Simulation summary

O dangling bond (backed by one Si) with F in place of the O near the interface of SiO2 on the polar faces of 4H-SiC, 3.3 Å into the amorphous SiO2 from interface 1, the Si face, (0001), of 4H-SiC against SiO2; HSE06 (remark: one site in one model; shallow levels aren't counted); thermodynamically stable charge state over the entire 4H-SiC band gap: 0.00 e